compound  symmetry  case  functional  remark  result
CsNbSBr4  C2  (100) surface  r2SCAN+rVV10  -  electron affinity at the semilocal level 5.10 eV; semilocal ionisation potential IP = E_vac − E_V 7.09 eV
Mg2PbN  P63/mmc  -  DFT-r2SCAN  -  D_calc 6.40 g/cc; E_compound − E_competing phases 55 meV atom⁻¹; cohesive energy (E_coh) 3.32 eV/atom; electronic DOS g(E_F) 0.33 per eV per atom
ErNbO4  C2/c, #15  -  DFT-r2SCAN  -  formation energy per atom -3.50 eV/atom
L12 Ni3Ge  Pm-3m  interstitial Ne  DFT-r2SCAN  -  ΔV on adding one Ne atom 21.3 Å3; Ne-induced change in net cell magnetic moment (one atom added) 0.19 Bohr magnetons
Ag4BiIn3(SeO4)8  C2/m  (20-1) surface  DFT-r2SCAN  may be polar  E_surf 0.80 J/m^2
Cu6SnWS8  P-4m2, #115  -  DFT-HSE06  -  volume 19.3 Å^3/atom
ilmenite-type ZnTiO3  R-3, #148  -  DFT-r2SCAN  -  ε_inf 5.31; frequency of the softest optical mode at the Brillouin-zone center 138 cm-1; ω_max(Γ) with LO–TO splitting 767 cm-1
KAg7Al8O16  P1, #1  -  r2SCANh  -  volume 12.8 Å^3/atom
ZnInGaO4(11-20) surface  R3m, #160  -  DFT-r2SCAN  -  VBM depth below vacuum 6.26 eV
SrSi2O5  P-1  -  r2SCAN+rVV10, with faces that a learned potential relaxed and DFT didn't  -  nanoparticle formation energy ΔE_f at a size of 5 nm, using slab models relaxed only with a machine-learned interatomic potential -3.065 eV/atom
Sc6CoTe2  P-62m, #189  -  DFT-r2SCAN  -  volume 21.7 Å^3/atom
eta-Ta2N3  Pnma, #62  element: N  DFT-r2SCAN  -  mean N 1s core-level shift due to screening 0.06 eV
Cu3Ag4(001) surface  I4/mmm, #139  -  RPBE  -  E_surf 0.62 J/m^2
Y3Ni3Cu  Cmcm  -  DFT-r2SCAN  -  shear elastic modulus 23 GPa; E-modulus 63 GPa
wurtz-stannite Cu2HgSiS4(010) surface  -  -  r2SCAN+rVV10  -  electron affinity at the semilocal level 4.47 eV; semilocal ionisation potential IP = E_vac − E_V 5.23 eV
Rh3InSnSe2  R-3m, #166  -  r2SCAN+rVV10  -  volume 18.5 Å^3/atom